| Crystal | Space group | System | observed | Functional | Remark | Electron effective mass m* [m_0] |
|---|---|---|---|---|---|---|
| ScInSiGeO7 | P1, #1 | -2.4% equibiaxial strain in (001) | - | r2SCAN+D3(BJ)-ATM | - | 0.45 |
| WSeS | P-3m1 | +2.4% uniaxial strain along [1-100] | - | r²SCAN | - | 0.43 |
| ScAl3O6 | R-3, #148 | - | - | GGA-PBEsol | - | 1.09 |
| ordered In0.5Al0.5N | Pna21, #33 | - | - | r²SCAN | - | 0.22 |
| spinel MnRh2O4 | - | - | - | GGA-PBE | - | 0.66 |
| SnGeSb2Te5 | R3m | - | - | optB88-vdW | doubtful: the gap is so narrow that the bands may be inverted | 0.27 |
| CaPbC2O6 | R-3, #148 | - | - | GGA-PBEsol | - | 1.19 |
| 3R-gallium monoselenide | - | - | GaSe (phase not stated): electron mass = 0.5 m_e (in the basal plane) | r²SCAN | - | 0.14 |
| LiAgH2O2 | Pma2, #28 | - | - | r2SCAN+D3(BJ) | - | 1.45 |
| CdSn2O5 | Cmcm, #63 | - | - | revTPSS | - | 0.17 |
| YAl3O6 | R3, #146 | - | - | TPSS | - | 0.44 |
| ordered AlP0.25Sb0.75 | Pmm2, #25 | - | - | GGA-PBE | - | 0.17 |
| Ta2O5 | Pmmn | -1.5% biaxial strain in the (100) plane | - | GGA-PBE | - | 0.42 |
| In3Ga4P7 | R3m, #160 | - | - | GGA-PBE | - | 0.10 |
| K2SeBr6 (potassium hexabromoselenate(IV)) | Fm-3m, #225 | uniaxial [110] strain of +0.5% | - | DFT-LDA | doubtful | 0.26 |
| ordered In0.5Al0.5P0.5As0.5 | R3m, #160 | (0001)-plane biaxial strain: -1.5%, cell clamped out of plane | - | AM05 | doubtful | 0.31 |